First-principles data

BaSrZrO4 (I4mm); DFT (r2SCAN); dNN(Zr–O) 2.08 Å; dNN(Ba–O) 2.50 Å; dNN(Sr–O) 2.53 Å
Mg8Pt6Sb (R-3); DFT (r2SCAN); partial DOS of Pt 5d states at EF per eV and Pt atom 0.21; partial DOS of Sb 5s states at EF per eV and Sb atom 0.046; partial DOS of Sb 5p states at EF per eV and Sb atom 0.76
Y4Sb2PS (P2/m); r2SCAN+rVV10; ΔHf -1.73 eV/atom
C13H7CdNO5 (P-1); r2SCAN+rVV10; C24 -25.1 GPa; C25 18.3 GPa; C26 -18.8 GPa; C34 -23.0 GPa; C35 11.4 GPa; C36 -17.2 GPa
Fr2Cd2O3 (C2/m); DFT (r2SCAN); volume 22.6 Å³ per atom
K2NpS4Sc (P2/m); r2SCAN+rVV10; electron effective mass for density of states calculations 0.48 mₑ; effective density of states in the conduction band at 300 K 8.4e+18 cm⁻³; splitting between the lowest CB and the next like-spin CB 0.06 eV; separation between Ec↑ and Ec↓ 0.23 eV; effective hole mass 0.45 mₑ; effective hole mass for density of states calculations 0.58 mₑ
A15 SnZr3; DFT (r2SCAN); m(Zr) 0.17 μB
Al3GeRu4 (Pmmm); DFT (r2SCAN); ΔHf -0.63 eV/atom
La5Pd2Pt5 (C2/m); DFT (r2SCAN); spectral reflectance R(λ) at 450 nm 43 %; spectral reflectance R(λ) at 550 nm 45 %; spectral reflectance R(λ) at 633 nm 45 %; spectral reflectance R(λ) at 650 nm 45 %
MoRhV2 (P4/mmm); DFT (r2SCAN); avg. Bader charge (V) 0.92 e; avg. Bader charge (Mo) -0.45 e; avg. Bader charge (Rh) -1.38 e
Ba2Ag4Zn3Ga (P-4m2); DFT (r2SCAN); CIELAB lightness L* 89; a* coordinate in CIELAB color space -3; CIELAB b* 2; chroma (C*ab) 4
FeIr3Zn2 (Cmmm); DFT (r2SCAN); 3d orbital population per Fe atom (occupied states) 6.4; barycentre of the filled part of the Fe 3d band referenced to the Fermi energy -3.99 eV; 5d orbital population per Ir atom (occupied states) 8.3; barycentre of the filled part of the Ir 5d band referenced to the Fermi energy -2.80 eV; 3d orbital population per Zn atom (occupied states) 10; barycentre of the filled part of the Zn 3d band referenced to the Fermi energy -7.03 eV
AuBr2S2Se4 (P-1); r2SCAN+rVV10; Au-site μ_spin magnitude (incl. SOC) 0.30 μB
CoFe6Rh (P4/mmm); DFT (r2SCAN); net magnetization 2.34 T; spin polarization P at the Fermi energy -29 %
Al2BCo2Y (P4/mmm); DFT (r2SCAN); shear modulus G 95.7 GPa; elastic modulus 233 GPa; negative ratio of transverse to axial strain 0.22; D_calc 5.33 g/cm3; K 136 GPa; universal anisotropy factor AU 0.16
KEuBr3 (Cmcm); r2SCAN+rVV10; me* 0.71 mₑ